First-principles data

| Crystal | Symmetry | System | Method | log₁₀ D*(F) (value or upper bound, 800 K, 2% F vacancies, MD with a DFT-corrected MLIP) [cm²/s] | log₁₀ of the MD-simulated 800 K F ionic conductivity σ (F vacancy fraction 2%, DFT-corrected machine-learning potential, may be an upper limit) [S/cm] | Activation energy for F diffusion with 2% F vacancies from MD with a DFT-corrected potential [eV] |
|---|---|---|---|---|---|---|
| monoclinic F6 Pb1 Rb2 Sr1 | P2<sub>1</sub>/c | element: F, temperature: 800, vacancies: 2 | PET-MAD corrected by r2SCAN+U, by classical dynamics | -6.12 | -1.64 | 0.41 |